{"compound": "Pd5AgZn4", "space_group": "P4/mmm", "system": "neutral vacancy on the zinc sublattice (V(Zn)) (site 2 of 2), 40-atom cell", "method": "GGA-PBEsol", "electronic DOS in a window of about ±0.4 eV centered on the Fermi energy [states/eV per atom]": 0.269}
{"compound": "Ti3Nb3Ir2", "space_group": "Pmm2", "system": "neutral vacancy on the titanium sublattice (V(Ti)) (site 2 of 2), 32-atom cell", "method": "HSE12s", "electronic DOS in a window of about ±0.4 eV centered on the Fermi energy [states/eV per atom]": 0.684}